Crystal & Space group & Theory & Result \\
\hline
YInSe$_2$ & No. 166 & r²SCAN & elastic stiffness c44 23.40 GPa; Poisson's ratio (Voigt–Reuss–Hill average) 0.256; aggregate compressional wave velocity V$_P$ 3.718 km s⁻¹; transverse sound velocity v$_t$ of the polycrystalline aggregate 2.129 km s⁻¹; Debye temperature Θ$_D$ from the average sound velocity 230.2 K \\
MnFe2Si & Fm-3m & PBEsol & elastic stiffness c44 185.4 GPa; maximum spin magnetic moment on a single atom 2.414 μ_B; Poisson's ratio (Voigt–Reuss–Hill average) 0.370 \\
Fe$_2$Co$_3$Pt$_5$ & No. 123 & EAM (force field) & elastic stiffness c44 93.95 GPa; Poisson's ratio (Voigt–Reuss–Hill average) 0.373; aggregate compressional wave velocity V$_P$ 4.345 km s⁻¹; transverse sound velocity v$_t$ of the polycrystalline aggregate 1.953 km s⁻¹; Debye temperature Θ$_D$ from the average sound velocity 280.0 K \\
Y$_2$Cu$_6$Al & No. 164 & PET-OMat-S (machine-learned potential) & elastic stiffness c44 34.08 GPa; Poisson's ratio (Voigt–Reuss–Hill average) 0.392; aggregate compressional wave velocity V$_P$ 4.313 km s⁻¹; transverse sound velocity v$_t$ of the polycrystalline aggregate 1.820 km s⁻¹; Debye temperature Θ$_D$ from the average sound velocity 242.1 K \\
Y$_8$SnSb$_3$Te$_4$ & No. 166 & MACE-MPA-0 (machine-learned potential) & elastic stiffness c44 46.82 GPa; Poisson's ratio (Voigt–Reuss–Hill average) 0.260 \\
CaBiO3 & R-3 & PBEsol & elastic stiffness c44 55.55 GPa; Poisson's ratio (Voigt–Reuss–Hill average) 0.292; aggregate compressional wave velocity V$_P$ 5.279 km s⁻¹; transverse sound velocity v$_t$ of the polycrystalline aggregate 2.861 km s⁻¹; Debye temperature Θ$_D$ from the average sound velocity 385.3 K \\
HfTiMoPd & P4mm & PET-OMAD-S (machine-learned potential) & elastic stiffness c44 48.60 GPa; Poisson's ratio (Voigt–Reuss–Hill average) 0.355; aggregate compressional wave velocity V$_P$ 4.523 km s⁻¹; transverse sound velocity v$_t$ of the polycrystalline aggregate 2.146 km s⁻¹; Debye temperature Θ$_D$ from the average sound velocity 282.2 K \\
KCdSbCl$_6$ & No. 149 & MACE-MPA-0 (machine-learned potential) & elastic stiffness c44 4.70 GPa; Poisson's ratio (Voigt–Reuss–Hill average) 0.325; aggregate compressional wave velocity V$_P$ 2.741 km s⁻¹; transverse sound velocity v$_t$ of the polycrystalline aggregate 1.395 km s⁻¹; Debye temperature Θ$_D$ from the average sound velocity 145.1 K \\
Fe$_4$Co$_3$ & No. 166 & MACE-MPA-0 (machine-learned potential) & elastic stiffness c44 87.69 GPa; Poisson's ratio (Voigt–Reuss–Hill average) 0.293; aggregate compressional wave velocity V$_P$ 6.480 km s⁻¹; transverse sound velocity v$_t$ of the polycrystalline aggregate 3.508 km s⁻¹; Debye temperature Θ$_D$ from the average sound velocity 513.8 K \\
Ca$_2$LaBiO$_6$ & No. 148 & SevenNet-l3i5 (machine-learned potential) & elastic stiffness c44 50.91 GPa; Poisson's ratio (Voigt–Reuss–Hill average) 0.277 \\
HfSiSe$_4$ & No. 88 & PET-OMat-S (machine-learned potential) & elastic stiffness c44 15.73 GPa; maximum phonon frequency at Γ (simulation cell) 344.4 1/cm; Poisson's ratio (Voigt–Reuss–Hill average) 0.349; aggregate compressional wave velocity V$_P$ 4.184 km s⁻¹; transverse sound velocity v$_t$ of the polycrystalline aggregate 2.015 km s⁻¹; Debye temperature Θ$_D$ from the average sound velocity 239.5 K \\
Co$_8$Sn & No. 139 & MACE-MPA-0 (machine-learned potential) & elastic stiffness c44 108.5 GPa; Poisson's ratio (Voigt–Reuss–Hill average) 0.286; aggregate compressional wave velocity V$_P$ 5.540 km s⁻¹; transverse sound velocity v$_t$ of the polycrystalline aggregate 3.035 km s⁻¹; Debye temperature Θ$_D$ from the average sound velocity 440.8 K \\
Mg6SnO8 & Fm-3m & PBEsol & elastic stiffness c44 114.3 GPa; Poisson's ratio (Voigt–Reuss–Hill average) 0.213 \\
BaMoF$_6$ & No. 148 & MACE-MPA-0 (machine-learned potential) & elastic stiffness c44 30.02 GPa; Poisson's ratio (Voigt–Reuss–Hill average) 0.273; aggregate compressional wave velocity V$_P$ 3.846 km s⁻¹; transverse sound velocity v$_t$ of the polycrystalline aggregate 2.151 km s⁻¹; Debye temperature Θ$_D$ from the average sound velocity 244.4 K \\
Zr$_4$CuGa & No. 124 & PBEsol & elastic stiffness c44 30.06 GPa; maximum phonon frequency at Γ (simulation cell) 257.5 1/cm; Poisson's ratio (Voigt–Reuss–Hill average) 0.398; aggregate compressional wave velocity V$_P$ 4.542 km s⁻¹; transverse sound velocity v$_t$ of the polycrystalline aggregate 1.871 km s⁻¹; Debye temperature Θ$_D$ from the average sound velocity 236.1 K \\
CsPo & No. 194 & PET-MAD-S 1.6 (machine-learned potential) & elastic stiffness c44 6.25 GPa; Poisson's ratio (Voigt–Reuss–Hill average) 0.326; aggregate compressional wave velocity V$_P$ 1.942 km s⁻¹; transverse sound velocity v$_t$ of the polycrystalline aggregate 0.986 km s⁻¹; Debye temperature Θ$_D$ from the average sound velocity 85.99 K \\